Crystal	Symmetry	Functional	Absorption of a small sphere in water (400 to 700 nm) [μm²/μm³]	Absorption of a small sphere in water (700 to 1350 nm) [μm²/μm³]
La3In4	Cmcm	r2SCAN	19	6.0
Nb3Ni	Cmmm	r2SCAN	13	2.8
copper(I) selenide (Cu2Se)	P4212, tetragonal	r2SCAN	8.8	4.3
SrAg3Se3	R-3, rhombohedral	r2SCAN+rVV10	1.1	19
Sc2CoCuGa4	Amm2, orthorhombic	r2SCAN	14	4.8
V3Rh3Ir2	Immm, orthorhombic	r2SCAN	6.7	2.7
Ca4BiSbN	I4mm, tetragonal	r2SCAN+rVV10	1.9	18
Nb2BC	Cmcm, orthorhombic	r2SCAN	11	6.5
Li3Sc3SnGe2	P-62m, hexagonal	r2SCAN	14	3.3
Sr2Ir3ZnSi4	P-4m2, tetragonal	r2SCAN	25	4.5
Sc5Pd6In	Immm, orthorhombic	r2SCAN	28	6.4
Ni6AgAl	P4/mmm, tetragonal	r2SCAN	19	3.8
PtZn5	P-62m	r2SCAN	14	3.4
Mg2Zn3Ga3	Pmmm, orthorhombic	r2SCAN	4.4	1.7
Mg14GaSi	Amm2, orthorhombic	r2SCAN	5.8	1.3
LaYNi	P21/m, monoclinic	r2SCAN	18	5.4